Calculated properties

We ran r2SCAN on HSE06 geometries on a Tc atom occupying an Al lattice site (Tc_{Al}) in α-alumina (R-3c, rhombohedral) (charge +2, spin 1, about C1 symmetry, nucleus: Al with 6 O at 1.81 to 2.04 Å, 2.89 Å from the atom with the most spin) (remark: the isotropic part lacks core polarization) and found that its isotropic ²⁷Al hyperfine coupling a is 9.20 MHz and its axial ²⁷Al hyperfine coupling b (A∥ = a + 2b) is 1.05 MHz. When an Al atom occupying a Ga lattice site complexed with a Mn atom occupying a Ga lattice site (Al_{Ga}–Mn_{Ga}) in gallium nitride (charge 0, spin 2, about Cs symmetry, nucleus: Al with 4 N at 1.87 to 1.90 Å, part of the defect, 3.2 Å from the atom with the most spin) is calculated with r2SCAN on HSE06 geometries (remark: the isotropic part lacks core polarization), the isotropic ²⁷Al hyperfine coupling a is 3.23 MHz and the axial ²⁷Al hyperfine coupling b (A∥ = a + 2b) is 0.57 MHz. When a S atom occupying a N lattice site complexed with a Si atom occupying an Al lattice site (S_{N}–Si_{Al}) in aluminum nitride (charge +1, spin 1/2, about Cs symmetry, nucleus: Al with 4 N at 1.88 to 1.91 Å, 3.17 Å from the atom with the most spin, mean of 2 alike) is calculated with r2SCAN on HSE06 geometries (remark: the isotropic part lacks core polarization), the isotropic ²⁷Al hyperfine coupling a is 20.1 MHz and the axial ²⁷Al hyperfine coupling b (A∥ = a + 2b) is 1.45 MHz.